First-principles data

compound & system & method & remark & result \\
\hline
transfer of one nitrogen atom from N$_2$O* to the surface, leaving NO*, on Rh(111) initially covered with 1.9 Cp rings/nm² & A = 1.57 nm² & r2SCAN+rVV10//rev-vdW-DF2 & the same calculation in rev-vdW-DF2 missed its lab check on clean surfaces' barriers; the slab's lower magnetic state isn't used & activation energy from the adsorbed reactant 0.42 eV; reverse activation barrier from the separately adsorbed products 2.39 eV; transition-state energy referenced to the vapor-phase reactant -0.52 eV \\
reaction Hf(MeCp)2(NH2)* → Hf(MeCp)(NH2)* + (MeCp)* on Hf/N-terminated HfN(100) & - & RPBE//rev-vdW-DF2 & only an estimate, as no saddle converged & activation energy from the adsorbed reactant 0.13 eV \\
reaction Ir(EtCp)(cod)* → Ir(EtCp)* + cod* on Ir(111) precovered with 5.6 CO per nm² & 1.61 nm² cell, cod: 1,5-cyclooctadiene & optB88-vdW//rev-vdW-DF2 & the same calculation in rev-vdW-DF2 missed its lab check on clean surfaces' barriers; the barrier may be too high, as the path starts above the reactants' lowest state; DFT didn't follow the whole path & activation energy from the adsorbed reactant 2.31 eV; transition-state energy referenced to the vapor-phase reactant 0.65 eV \\
surface reaction Si$_3$H$_8$_ad → SiH$_3$SiHSiH$_3$_ad + H_ad on Si-terminated NbSi$_2$(10$\bar{1}$2) in the presence of 16.3 coadsorbed F per nm² & A = 1.53 nm² & r2SCAN+rVV10//rev-vdW-DF2 & the same calculation in rev-vdW-DF2 missed its lab check on clean surfaces' barriers; the surface itself rearranges; the layer rearranges into a lower form than its reference; it may split as it lands; the layer has a lower arrangement that the search missed; counts from the reactant's rearranged layer; may include a further rebuilding of the surface & activation energy from the adsorbed reactant 0.97 eV \\